According to HSE06 hybrid DFT, the neutral strontium vacancy (V_{Sr}) (8-fold site) in Sr8In2P (No. 2) (33 atoms per supercell, pure elements as reference) (remark: doubtful: it includes the strain energy of another functional's geometry) has a formation energy of 1.10 eV.

At the DFT (PBEsol) level, a neutral Pt-on-Si antisite (site 3 of 3) in Y2Ir3PtSi4 (P-4m2) (30-atom cell, from the pure elements) shows a formation energy of 2.19 eV.

At the r2SCAN meta-GGA level, a neutral Cu interstitial in Ge5Si (C2) (48-atom cell, Si-rich) shows a formation energy of 1.10 eV.

According to DFT-LDA, the neutral sulfur vacancy (V_{S}) (3-fold site) in InAlS2 (No. 62) (32 atoms per supercell, pure elements as reference) has a formation energy of 3.76 eV.

According to r2SCAN meta-GGA, neutral cobalt on the germanium site (Co_{Ge}) in Hf4Co7Ge3Si3 (No. 160) (34 atoms per supercell, pure elements as reference) (remark: doubtful: the cells may be in different spin or electronic states, so their differences needn't come from the stated change) has a formation energy of 1.04 eV.

At the SevenNet-0 (machine-learned potential) level, the neutral ruthenium vacancy (V_{Ru}) (next to 3 Al, 4 Nb and 1 Ti) in TiNb2Ru4Al (No. 166) (32 atoms per supercell, pure elements as reference) shows a formation energy of 1.60 eV.

According to r2SCAN meta-GGA, the neutral rhodium vacancy (V_{Rh}) in BaRh2Zn2 (No. 139) (25 atoms per supercell, pure elements as reference) has a formation energy of 0.55 eV.

At the PET-MAD-S 1.6 (machine-learned potential) level, a neutral In-on-Sb antisite (site 2 of 4) in InGa4PSb4 (R3m) (30-atom cell, from the pure elements) shows a formation energy of 1.55 eV.

According to r²SCAN+SOC, the neutral aluminum vacancy (V_{Al}) (site 1 of 2) in LaY5Al4 (No. 123) (40 atoms per supercell, pure elements as reference) (remark: doubtful: it includes the strain energy of another functional's geometry) has a formation energy of 1.33 eV.

According to r2SCAN meta-GGA, the neutral zirconium vacancy (V_{Zr}) in Zr2AlC (No. 166) (28 atoms per supercell, pure elements as reference) has a formation energy of 5.42 eV.

According to HSE06 hybrid DFT, a neutral Ge vacancy (site 3 of 4) in CoNi3Ge4 (Pm) (32-atom cell, from the pure elements) (remark: doubtful: it includes the strain energy of another functional's geometry) has a formation energy of 2.88 eV.

At the r2SCAN meta-GGA level, a neutral As vacancy (site 1 of 4) in Ga3BAs4 (P1) (32-atom cell, from the pure elements) shows a formation energy of 3.04 eV.

According to HSE06 hybrid DFT, the neutral zirconium vacancy (V_{Zr}) (3-fold site) in Zr5S2 (No. 2) (S-rich case, periodic cell with 28 atoms) (remark: doubtful: it includes the strain energy of another functional's geometry) has a formation energy of 1.15 eV.

According to SevenNet-0 (machine-learned potential), neutral tin on the silicon site (Sn_{Si}) (site 9 of 10) in SnGe3Si10 (No. 160) (42 atoms per supercell, pure elements as reference) has a formation energy of 0.32 eV.

At the HSE06 hybrid DFT level, a neutral Br vacancy in BaCa2Br6 (P-31m) (27-atom cell, from the pure elements) shows a formation energy of 4.32 eV.

At the optB86b-vdW level, a neutral O interstitial in Ge3Sb2Se3Te3 (P1) (33-atom cell, from the pure elements) (remark: doubtful: it includes the strain energy of another functional's geometry) shows a formation energy of -0.96 eV.